Formula  System  Theory  Remark  Result
hydroxylated α-cristobalite SiO2(101) with 4.9 single silanols per nm²  reaction O-V(NEtMe)3* → O-V(NEtMe)(NMeCHMe)* + HNEtMe (hydrogen transfer between ligands; following O-H* + V(NEtMe)4 → O-V(NEtMe)3* + HNEtMe; the grafted V is bonded to one O of the surface), slab model with a 1.63 nm² lateral cell  RPBE//r2SCAN+rVV10  not checked against measurements  reaction barrier 1.98 eV; ΔE‡_rev (adsorbed products) 0.85 eV; energetic span δE, max(Ej − Ei) with state j after state i, desorption included 1.98 eV
otherwise H-covered 4H-SiC(000-1)  reaction GeH4(g) → GeH3* + H* (dissociative adsorption) at two neighbouring top atoms (bare C and bare C), slab model with a 0.98 nm² lateral cell  r2SCAN+rVV10  this method missed its lab check on barriers; a lower path may exist; a spin crossing wasn't calculated; its electronic state is in doubt; the saddle covers only part of the step  barrier height referenced to the adsorbed state 0.12 eV; transition state energy with respect to the isolated reactants -0.14 eV; activation energy for the back reaction 3.96 eV; max(Ej − Ei) over all states i and later states j of the reaction path 0.12 eV
2×2 adatom structure of clean Ge(111)  reaction InCl3(g) → InCl2* + Cl* (dissociative adsorption; InCl2 goes to the Ge rest atom and Cl to the Ge adatom) at an adatom and the nearest rest atom (bare Ge and bare Ge), slab model with a 1.66 nm² lateral cell  RPBE//r2SCAN+rVV10  r2SCAN+rVV10 missed its lab check on barriers; the saddle may be that of another motion  barrier height referenced to the adsorbed state 0.12 eV; transition state energy with respect to the isolated reactants -0.90 eV; activation energy for the back reaction 0.01 eV
Si0.5Ge0.5(100)-(2×1), with one F on each dimer atom  etch step (*Ge)2(*SiF)GeF + HF(g) → (*Ge)2GeF2 + *SiHF (HF breaking the Ge-Si dimer bond), 1.22 nm² cell  rev-vdW-DF2//r2SCAN+rVV10  r2SCAN+rVV10 missed its lab check on barriers; one random arrangement of the alloy  E(TS) − E(adsorbed state) 1.54 eV
Si(100)-(2×1), with one Cl on each dimer atom  etch step Cl(g) → Cl (on its neighbour Si), with the surface's Si-Si parted (the first reaction of Cl• near the C-Si back bond of (*Si)2CCl2; once the site has reacted with 1 Cl2; C in place of the reacting Si atom), 1.18 nm² cell  HSE06-D3(BJ)//r2SCAN+rVV10  this method missed its lab check on barriers; a lower path may exist; a structure isn't fully relaxed; another bond may react more easily; includes the strain of a crowded layer; its electronic state is in doubt; semilocal DFT tends to lower or remove radicals' barriers; the etchant has already bound at the start; the path was followed in a higher electronic state; the saddle may be that of another motion  ETS − E_intermediate 0.33 eV; largest cumulative energy rise between any state and a later one on the reaction pathway 0.33 eV
amorphous Si3N4 with 4.3 NH2 and 4.3 NH per nm²  etch step (*N)3Si(NH2) + HF(g) → (*N)3SiF + NH3(g) (HF replacing NH2, with a neighbouring group of the surface as the proton's relay), at the Si that starts bonded to N at 1.73, N at 1.73, N at 1.79 and N at 1.79 Å, whose 1.73 Å bond breaks, 1.16 nm² cell  RPBE//r2SCAN+rVV10  r2SCAN+rVV10 missed its lab check on barriers; a higher saddle may lie on the way; its edge-sharing tetrahedra may be unusually reactive; one patch of a glass that a learned potential made; one site of one small amorphous model; the surface is metastable, as it has a lower form  E_act (adsorbed reactants → TS) 1.33 eV; barrier height relative to the separated reactants 0.69 eV; ΔE‡_rev (adsorbed products → TS) 1.78 eV
chlorinated α-Al2O3(0001) (5.1 nm⁻² terminal Cl, 5.1 nm⁻² μ-OH)  reaction O-H* + SiH2(NEt2)2 → O-SiH2(NEt2)* + HNEt2 (first ligand exchange), slab model with a 1.37 nm² lateral cell  ωB97M-V//r2SCAN+rVV10  r2SCAN+rVV10 missed its lab check on barriers  activation barrier, largest rise from a minimum to a saddle 2.27 eV; transition state energy with respect to the isolated reactants 0.29 eV; ΔE‡_rev (referenced to an intermediate) 2.44 eV
hydroxylated m-HfO2(001) (7.6 bridging OH nm⁻²)  reaction O-H* + O-Zr(NMe2)3* → (O)2Zr(NMe2)2* + HNMe2 (later ligand exchange; following O-H* + Zr(NMe2)4 → O-Zr(NMe2)3* + HNMe2; the grafted Zr is bonded to two O and one OH of the surface), simulation box cross-sectional area: 1.06 nm2  HSE06-D3(BJ)//r2SCAN+rVV10  r2SCAN+rVV10 missed its lab check on barriers  energy barrier 0.47 eV; ΔE‡_rev (adsorbed products → TS) 1.23 eV; overall barrier height including desorption, max(Ej − Ei) over all states i and later states j 1.21 eV